First-principles data

| crystal | symmetry | method | result |
|---|---|---|---|
| Sn6S3Te2Se | Cm | HSE | calculated E_gap 0.41 eV |
| Al2Pd3 | I4/mmm | r²SCAN | c-axis resistivity–mean free path product 15.92 10⁻¹⁶ Ω m² |